First-principles data

compound	system	theory	remark	adsorption energy for molecular (undissociated) adsorption, negative if favourable [eV]
hydroxylated monoclinic HfO$_2$($\bar{1}$11) slab with a terminal OH density of 2.3 nm⁻² and a bridging OH density of 2.3 nm⁻²	tricarbonyl(trimethylenemethane)ruthenium adsorbed on a full inhibitor layer of (dimethylamino)trimethylsilane (bound by SiMe3(NMe2) + H* → SiC3H9* + C2H7N; 3.1 per nm²), less one molecule per cell,, A = 1.31 nm² per cell	ωB97M-V//r2SCAN+rVV10	not checked against measurements; the reference layer relaxed to a lower form	-0.71